Computed values

We ran r2SCAN on Au (Im-3m) and found that its unit-cell parameter a is 3.279 angstrom. We ran r2SCAN on the Bi_Te defect in ZnNiCu2Te4 (I-42m, No. 121) (1 in 16) and found that its energy of substitution is 1.05 eV. We ran HSE06 on the Zr_Ti defect in Ti2CrGe2 (P4/mbm, No. 127) (1 in 12) and found that its density of states within about 0.4 eV of the Fermi energy is 0.320 states/eV per atom. When ZnPd2Mg6 (P-3m1, No. 164) is calculated with PBEsol (remark: without LO-TO splitting), the highest phonon wavenumber at q = 0 (without LO–TO splitting) is 309 cm-1. We ran rSCAN on the neutral H_i defect in Ge3Si2 (I41/amd, No. 141) (30-atom cell, Si-rich) (remark: doubtful: it includes the strain energy of another functional's geometry) and found that its energy of formation is 1.67 eV. We ran LDA on Nb2Ta4C3 (P3m1, No. 156) and found that its density of states within about 0.4 eV of the Fermi energy is 0.362 states/eV per atom. When Bi2SnAu (Pmmn, No. 59) is calculated with PBEsol, the density of states within about 0.2 eV of the Fermi energy is 0.470 states/eV per atom. We ran HISS on a (11-20) slab of BiMnCsCl6 (P312, No. 149) (10.2 Å film) (remark: doubtful: it includes the strain energy of another functional's geometry) and found that its surface energy per unit area is 0.16 J/m^2. We ran r2SCAN on the (100) surface of TaNiGa (I4mm) (11.4 Å film) and found that its density of states within about 0.2 eV of the Fermi energy is 0.713 states/eV per atom. When a (110) slab of BeSr3N2O (P4/mmm, No. 123) (10.6 Å film) is calculated with r²SCAN+rVV10, the ionisation energy is 2.91 eV. We ran HSE06 on a (100) slab of GaNi2AgF8 (Cmmm, No. 65) (10.0 Å film) and found that its nearest-neighbor distance averaged over all atoms is 1.955 angstrom, its film thickness measured between the outermost atomic centers is 9.382 angstrom and its minimum atomic pair distance r_min is 1.804 angstrom. We ran r2SCAN on orthorhombic InYO3 and found that its effective mass of electrons is 0.39 m0. When the O_N defect (next to 2 Nb and 4 Zr) in Nb2TiZr2N5 (I4mm, No. 107) (1 in 25) is calculated with PBEsol, the density of states within about 0.4 eV of the Fermi energy is 0.391 states/eV per atom. We ran PBEsol on a (11-20) slab of MoWSi2C4 (P3m1, No. 156) (6.2 Å film) and found that its work function is 4.84 eV. We ran vdW-DF-C09 on Co6Ti7 (R-3m, No. 166) and found that its density of states within about 0.4 eV of the Fermi energy is 1.119 states/eV per atom. When a (110) slab of Al2CO (I-42d, No. 122) (6.2 Å film) is calculated with HSEsol, the computed min. direct gap is 2.840 eV.